interstitial Au in amorphous Si$_3$N$_4$ (charge state +2, E$_F$ at midgap, averaged over the lowest-energy site of each cell) was studied in PBEsol on r2SCAN geometries (remark: not checked against measurements; a learned potential made the glass; charge or spin leaves the guest in some cells; the guest binds to a flaw of the glass in some cells), where its solution energy (against bulk Au) equals 3.80 eV and its solution energy (against a free Au atom) equals 0.07 eV.

Within DFT (r2SCAN), technetium replacing silicon ($\mathrm{Tc_{Si}}$) in alpha-quartz SiO$_2$ (N↑ − N↓ equivalent to 2 μB at q = +1 and 1 μB at q = 0) (remark: the spin is unsure; such values missed their lab check) is found to have an emission width at 0 K (electron capture at charge +1) of 0.55 eV and an emission width at 0 K (hole capture at charge 0) of 0.58 eV.

An ordered monolayer of the phosphonic acid C18H39O3P (R-PO(OH)2 → RPO3* + H2, R = octadecyl) on pristine Al(111) (4.15 molecules/nm², 2 per cell) was studied in optB88-vdW on rev-vdW-DF2 geometries (remark: not checked against measurements; a thicker slab binds a little more weakly), where its reaction energy per molecule (from the uncoated surface and the gas, negative if favourable) equals -5.49 eV.

the aqueous TaO(OH)$_2$-OTaO(OH)$_2$ + HF reaction (Ta–O cleavage, Ta$_2$O$_5$ cluster model) (3 additional explicit waters, etchant concentration 1 mol/L, via initial coordination of the entering group to the metal) was studied in r2SCAN-D4/SMD//B3LYP-D4 (remark: this method missed its lab check; the metal has fewer neighbors than in many solids, so may react far more easily than its film; the metal may hold too few waters; ωB97M-V's barriers on metals are below measured ones; forms with a further bridge, which can be much lower, were left out), where its Gibbs energy barrier at 25 °C (largest rise from the reactants or any minimum reached first) equals 63.3 kJ/mol and its log10 of the Eyring rate per bond in s⁻¹ (25 °C, 1 mol/L of etchant) equals 1.7.

Within DFT (r2SCAN), an O atom (bonded to 1 In and 2 Ga at 1.84 to 2.15 Å) (the lower in coupling of 2 such) in amorphous In-Ga oxide (In:Ga = 1:2) (defect-free, quenched sample 7) (remark: such values missed their lab check; a learned potential made the glass) is found to have a quadrupole coupling C_Q of ¹⁷O of 4.91 MHz and a field-gradient asymmetry η of 0.23.

gaseous Pt(CO)3(CNMe) (name: tricarbonyl(methyl isocyanide)platinum) was studied in ωB97X-D3(BJ), where its zero-point energy equals 1.925 eV.

the reaction of [MoO(OH)$_3$(H$_2$O)] with C$_3$H$_4$O$_4$ in water to give [MoO(C$_3$H$_2$O$_4$)(OH)(H$_2$O)$_2$] and H$_2$O (ligand, in any protonation state: malonate) was studied in ωB97M-V/C-PCM//B3LYP-D4 with no outer waters (remark: not checked against measurements, and ωB97M-V/SMD's mean absolute error on binding constants is 9.3 log units), where its log10 of the equilibrium constant at 25 °C equals 4.5.

Within r2SCAN molecular dynamics, a recoiling P atom in GaP (F-43m) (bonded to 4 Ga, 144-atom cell at 0 K, kicked along [0.17 -1 0.01], 48° from pointing at a bonded neighbour, on a line that passes 1.6 Å from the Ga atom 4.2 Å ahead, one trajectory after a recoil of 17.2 eV) is found to have a distance of the struck atom from its site (at 435.99 fs) of 5.67 Å.

Within r2SCAN+rVV10//rev-vdW-DF2, the CH$_2$CHCCH adsorbate on Rh(100) (remark: the same calculation in rev-vdW-DF2 missed its lab check on binding energies) is found to have a harmonic free energy of adsorption at 10 Pa (200 °C) of -3.21 eV, a harmonic free energy of adsorption at 10 Pa (300 °C) of -2.91 eV and a harmonic free energy of adsorption at 10 Pa (400 °C) of -2.61 eV.

A free-standing (010) slab, 3.96 nm thick, of ZrSi$_2$ (Cmcm) ([100] transport at 300 K, 26 atomic layers, two Si-terminated surfaces with an as-cut outer Si–Zr interlayer distance of 2.14 Å) was studied in RPBE on rescaled r2SCAN geometries (remark: not checked against measurements), where its ballistic conductance per width equals 17.4 G₀/nm, its ballistic conductance per cross-sectional area equals 0.338 ×10¹⁵ S/m², its ratio to the bulk's ballistic conductance per area equals 0.992 and its ratio to the bulk's conductivity (at the same constant relaxation time) equals 0.835.

Within ωB97M-V/SMD//B3LYP-D4, the oxidative attack of aqueous HO$_2$⁻ on the Ge–Si bond of the GeH$_2$(SiH$_3$)–SiH$_3$ cluster model of SiGe (4 additional explicit water molecules, 1 M etchant, stepwise oxidation) (remark: this method missed its lab check) is found to have a Gibbs energy of the product complex relative to the separated reactants (25 °C) of -415.3 kJ/mol.

Within ωB97M-V/C-PCM//B3LYP-D4, the cleavage of the Si–H bond in the Si(OSiH$_3$)(SiH$_3$)$_2$–H cluster model of native silicon oxide by HF$_2$⁻ in aqueous solution (plus 3 explicit H2O, etchant conc. 1 M, proceeding associatively) (remark: this method missed its lab check; the change with temperature is unreliable) is found to have a log10 of the Eyring rate per bond in s⁻¹ (80 °C, 1 mol/L of etchant) of 0.7.

An O atom (neighbours Zn at 1.97 Å (which has 4 O), In at 2.05 Å (4 O), In at 2.17 Å (6 O), Zn at 2.44 Å (5 O); 2.22 Å from the defect) at an O vacancy (charge +2; the missing O was bonded to 2 In, 1 Ga and 1 Zn; nearest metals Zn at 2.0 Å, Ga at 2.5 Å, In at 2.6 Å, In at 2.7 Å and Ga at 2.8 Å) in a-In–Ga–Zn–O with cation ratio In:Ga:Zn = 2:1:2 was studied in DFT (r2SCAN) (remark: such values missed their lab check; a learned potential made the glass), where its quadrupole coupling C_Q of ¹⁷O equals -3.71 MHz and its field-gradient asymmetry η equals 0.79.

Mg on Si's site in 3C-SiC (F-43m) (3C polytype, charge +1, spin 3/2, about Td symmetry, nucleus: Si with 4 C at 1.88 Å, 4.61 Å from the atom with the most spin, mean of 12 alike) was studied in PBEsol on HSE06 geometries, where its net spin on the atom (in its Voronoi cell) equals 0.006 electrons.

The nitrogen–silicon complex ($\mathrm{N_{O}}$–$\mathrm{Si_{Ga}}$) in InGaZnO$_4$ (P2/m) (with an ordered cation distribution, O site with local environment 2 Ga + 2 Zn, mean neighbour distance 2.03 Å, net spin moment 0 μB when the charge is +2 and 1 μB when it is +1, in a metastable geometry when it is +2) was studied in HISS (remark: a lower electronic state was found; one vibration describes it poorly; such barriers missed their lab check, and real ones can be far lower), where its classical capture barrier from the configuration-coordinate curves (electron capture at charge +2) equals 0.17 eV and its classical capture barrier from the configuration-coordinate curves (hole capture at charge +1) equals 0.66 eV.

a single H substituting for one O in amorphous In–Y oxide of composition In:Y = 5:1 (site-averaged, E$_F$ at the CBM, relative to ½O$_2$ and ½H$_2$) was studied in DFT (r2SCAN) (remark: a learned potential made the glass; not checked against measurements; some of its traps are shallow in r2SCAN, and may ionise in a larger cell), where its formation energy (charge -1) equals 5.03 eV.